Calculated properties

With DFT-PBEsol, we obtain for the (111) surface of L12 ZrPt3 (Pm-3m) (9.2 Å film) (remark: doubtful) a D(E) averaged from about 0.2 eV below to about 0.2 eV above E$_F$ of 0.484 states/eV per atom.

Calculations on the (010) surface of Y3FeAg (P21/m) (3.8 Å film) with vdW-DF2 yield a D(E) averaged from about 0.2 eV below to about 0.2 eV above E$_F$ of 0.808 states/eV per atom.

Calculations on AlPdPtMg (F$\bar{4}$3m) with DFT-PBEsol yield a D(E) averaged from about 0.2 eV below to about 0.2 eV above E$_F$ of 0.380 states/eV per atom, a mean magnitude of the group velocity on the Fermi surface of 8.664 10⁵ m/s, a Voigt–Reuss–Hill shear modulus of 34.73 GPa, an E$_{Hill}$ of 96.87 GPa, an elastic stiffness constant C$_{11}$ of 164.1 GPa and an elastic stiffness constant C$_{12}$ of 148.3 GPa.

With r2SCAN+SOC, we obtain for the (11-20) surface of TaVN (P3m1) (6.0 Å film) a D(E) averaged from about 0.2 eV below to about 0.2 eV above E$_F$ of 0.793 states/eV per atom.

Calculations on the CoPtGe (11$\bar{2}$0) surface (P3m1) (6.1 Å thick layer) with DFT-PBEsol yield a D(E) averaged from about 0.2 eV below to about 0.2 eV above E$_F$ of 0.973 states/eV per atom, a degree of spin polarisation around E$_F$ of -47.48 % and a largest on-site spin moment of 1.708 μ_B.

Calculations on a 2D sheet of HfTaS3Se (Pm) (2L) with r2SCAN+D3(BJ) yield a D(E) averaged from about 0.2 eV below to about 0.2 eV above E$_F$ of 0.374 states/eV per atom.

Calculations on the SnInSb (11$\bar{2}$0) surface (P3m1) (4.3 Å thick layer) with DFT (r2SCAN) yield a D(E) averaged from about 0.2 eV below to about 0.2 eV above E$_F$ of 0.198 states/eV per atom.

With DFT-PBEsol, we obtain for the Mo$_3$Nb$_2$Ta (110) surface (P4/mmm) (9.0 Å thick layer) a D(E) averaged from about 0.2 eV below to about 0.2 eV above E$_F$ of 0.895 states/eV per atom.